Simulation summary

symmetric tilt grain boundary on the (305) plane about the [010] axis in WSi2 (C11b structure) | DFT-PBEsol (remark: not checked against measurements; a lower structure may exist) | W_sep: 3.88 J/m2